Computed values

optPBE-vdW gives CaNiGa₂(001) (space group Cmcm) (17.2 Å film) a work function Φ of 4.20 eV. r²SCAN+D3(BJ) predicts that Zr₆AlAs₂(10-10) (space group P-62m) (6.3 Å film) has a surface energy σ of 2.03 J/m². r²SCAN gives the (11-20) surface of LiCrSe2 (space group P-3m1) (10.9 Å film) an ionization potential (IP) of 5.34 eV. GGA-PBEsol gives a (001) thin film of Y₅InTe₄ (about 9 Å thick (on the ordered crystal's own axes), with Ga for the outermost In) a work function Φ of 3.22 eV. HISS predicts that Co₃Pt₄Cu (space group P4/mmm) (remark: doubtful: the cells may be in different spin or electronic states, so their differences needn't come from the stated change) has a total magnetic moment per atom of 1.00 μ_B/atom. MS-B86bl predicts that Ba4Ge2O (space group P21/m) has an average DOS within approximately ±0.4 eV of the Fermi level of 0.303 states/eV per atom. r²SCAN+rVV10 predicts that a neutral cesium vacancy (site 2 of 2) in ordered Cs₀.₇₅K₀.₂₅Cl (space group Cmmm) (32-atom cell) has a net spin magnetization integrated over the cell of 1 Bohr magnetons and a highest spin moment of any atom of 0.135 Bohr magnetons. GGA-PBEsol gives N substituting for B in AlB2-type PuB2 (space group P6/mmm) (1 in 24) (remark: not the ground state) an a-axis lattice constant of 3.077 angstrom, a lattice parameter c of 3.989 angstrom, a ⟨d_NN⟩ (dopant site, 3-fold coordination) of 1.664 angstrom and an atomic volume change ΔΩ/Ω_0 of -1.200 %.